| compound | space group | case | theory | result |
|---|---|---|---|---|
| CsBaLuF6 | R3 | - | r2SCAN, of the electrons alone, at long wavelengths | optical index n 1.425; birefringence 0.001 |
| Cs4HgTeF4 | P3m1 | - | DFT (r2SCAN) | computed bandgap 0.47 eV |
| Ba2MgAl3 | R-3m, no. 166 | - | DFT (r2SCAN) | volume per atom 27.4 A^3/atom |
| MgBeTe2 | I-42d, no. 122 | - | r2SCAN+rVV10 | formation energy from the elements -0.71 eV atom⁻¹ |
| (H3O)MgF3 | R3 | - | DFT-PBEsol | algebraically smallest principal piezoelectric strain constant under a polar-axis field -0.4 pC/N; maximum thickness-shear electromechanical coupling coefficient k² 1.4 %; highest e31,f of a substrate-clamped film 0.35 C/m2; maximum energy harvesting figure of merit e31,f²/ε 1.9 GPa |
| cubic Cu3N | - | - | DFT (r2SCAN) | optical permittivity ε_opt 12.55; lowest optical phonon frequency ω_opt(Γ) 93 1/cm; frequency of the highest optical mode at the Γ point (LO–TO splitting included) 678 1/cm |
| Hg3SO4 | Cm, no. 8 | - | r2SCAN+rVV10 | computed bandgap 1.58 eV |
| Hg2SO4 | P2/c, no. 13 | - | r2SCAN+rVV10 | maximum phonon frequency ω_max at the Gamma point (no NAC) 1184 1/cm; wavenumber of the most intense Raman band in the 120–400 cm⁻¹ region 148 1/cm; scattering efficiency S of the strongest band at Raman shifts from 120 to 400 cm⁻¹ 324.0 10⁻⁹ per cm and steradian; total Raman scattering efficiency in the 120–400 cm⁻¹ range (excluding LO modes) 692.9 10⁻⁹ per cm and steradian; fraction of the full spectrum's integrated Raman intensity due to the strongest line from 120 to 400 cm⁻¹ 27 % |
| InTaS2 | P-6m2, no. 187 | - | linear response in PBEsol | λ 0.45 |
| Ta2W5Ru | P4/mmm, no. 123 | wavelength: 633, thickness: 10 | PBE, from the optical spectrum | intraband plasma energy ħω_p 4.50 eV |
| TaVTc2 | Fm-3m, no. 225 | - | DFT (r2SCAN) | formation energy from the elements -0.47 eV atom⁻¹ |
| NaIn2Te4 | I422, no. 97 | - | r2SCAN+rVV10 | formation energy from the elements -0.46 eV atom⁻¹ |